DFT results

| Crystal | Space group | Method | Refractive index anisotropy (Δn) | Refractive index n | observed |
|---|---|---|---|---|---|
| cotunnite (PbCl2) | Pnma | r²SCAN, of the electrons alone | 0.058 | 2.172 | refractive index 2.2172 (cotunnite, at 589 nm, anisotropic crystal) |